Within PET-MAD-S 1.6 (machine-learned potential), SnCuSr in P6$_{3}$/mmc is found to have a bulk modulus B$_{0}$ of 44 GPa.
Within DFT-r2SCAN, CoB in Cmcm is found to have a bulk modulus B$_{0}$ of 321 GPa.